| Formula | Symmetry | Case | Theory | Remark | Result |
|---|---|---|---|---|---|
| GeSi4C5 | I-4m2 | - | HSE06 | - | magnetic moment per atom 0.00 μB per atom |
| Al2PSe | No. 164 | - | r2SCAN+rVV10 | - | crystal density 2.97 g/cm³; decomposition energy ΔE_d (compound minus competing phases) 41 meV atom⁻¹; cohesive energy of the solid 4.17 eV per atom |
| ordered Rb0.75Li0.25F | No. 167 | - | BSE on r2SCAN | - | lithium K-edge XANES linear dichroic signal 19.60 Mb; BSE core-exciton binding energy of the first Li K-edge peak 2.7 eV |
| (70-71) Nb6Zr surface | No. 148 | - | r2SCAN | - | work function 3.71 eV |
| AgBiSe2 | Fd-3m | temperature: 600, bands: hse06, carriers: electrons, doping: 19 | perturbation theory (r2SCAN) | - | electronic dielectric constant supplied to AMSET 18.9 |
| Ta3C2H | No. 160 | - | r2SCAN | - | magnetic moment per atom 0.00 μB per atom |
| MoScO2 | No. 15 | - | Boltzmann equation in r2SCAN+U | without scattering by spins | r2SCAN+U Boltzmann-transport phonon thermal conductivity anisotropy factor (highest/lowest direction) at room temperature 1.38; minimum over directions of the lattice thermal conductivity κ_l at room temperature from Boltzmann transport using r2SCAN with a Hubbard U correction 20.27 W m-1 K-1; r2SCAN+U direction-averaged lattice thermal conductivity κ_L at room temperature 23.16 W m-1 K-1 |
| ZnV2O4 | Fd-3m | temperature: 300 | Boltzmann equation in PET-OMat, on a structure that the potential relaxed and DFT didn't | - | coherence (tunnelling) conductivity normalised to total κ_L at room temperature (BTE, MLIP force constants) 4.25 %; relative contribution of four-phonon processes to the scattering of heat-carrying modes at room temperature, from the Boltzmann transport equation with a machine-learned potential 4.3 %; phonon mean free path at 50% cumulative lattice thermal conductivity at room temperature (BTE, machine-learning potential) 67.2 nm; phonon thermal conductivity along a at room temperature from the BTE with MLIP force constants 17.39 W m-1 K-1; BTE-calculated LTC along the b axis at room temperature using a machine-learning force field (MLFF) 17.39 W m-1 K-1; lattice contribution to the c-axis thermal conductivity at room temperature from Boltzmann transport theory with a machine learning potential (MLP) 17.39 W m-1 K-1 |